* trigonal Mg3Mn3Se4Te2 [P3m1]: HSE06 hybrid DFT (remark: not the ground state) volume 28.5 Å³/atom
* BaSrZnP2 [Cmc21]: PBE0 (remark: without LO-TO splitting) top optical phonon 278 cm-1
* tetragonal Li2PbRaSe4 [I-42m]: PET-MAD-S 1.6 (machine-learned potential) volume 29.6 Å³/atom
* tetragonal PtRh5 [P4/mmm]: r2SCAN meta-GGA lattice constant a 2.700 Å, lattice constant c 11.51 Å, density 14.05 g/cm³, mean distance to the nearest neighbour 2.678 Å, mean distance from Pt to its 12 nearest neighbours 2.738 Å
* orthorhombic AsGeMgP [I212121]: PBEsol+D3(BJ) calculated band gap 1.13 eV
* In4NAs2Sb [I-42m], at 0.5 GPa: r2SCAN0 calculated band gap 0.72 eV
* trigonal Ge2LaNi2Zr [P-3m1]: HSE06 hybrid DFT density of states within about 0.2 eV of the Fermi level 0.350 states/eV per atom
* tetragonal AgFLi2O4S [P-42m]: HSE06 hybrid DFT highest zone-centre vibration of the computed cell 1132 cm⁻¹
* monoclinic Bi2O4Sr [C2/m]: PET-MAD-S 1.6+D3(BJ) (machine-learned potential) (remark: without LO-TO splitting) top optical phonon 679 cm-1
* orthorhombic AuTa [Cmcm], on the lattice of TaPt: HSE12s (remark: without LO-TO splitting) top optical phonon 207 cm-1
* monoclinic CdHgTe4Zn2 [Cm], +1% uniaxial strain along [100]: HSE06 hybrid DFT (remark: without LO-TO splitting) top optical phonon 170 cm-1
* hexagonal BaCaOS [P63mc]: PBEsol+D3(BJ) energy of formation -2.63 eV/atom
* tetragonal Ca2O6RuZn [I4/m]: r2SCAN meta-GGA net moment 0.20 μB/atom
* YCuIn [P63/mmc]: HSE06 hybrid DFT (remark: without LO-TO splitting) top optical phonon 186 cm-1
* orthorhombic Al3PtTiW [Amm2], -2% uniaxial strain along [010]: PET-MAD-S 1.6 (machine-learned potential) volume 15.0 Å³/atom
* K3ClBr2 [P-3m1], at 1.5 GPa: r2SCAN+D4 (remark: without LO-TO splitting) top optical phonon 187 cm-1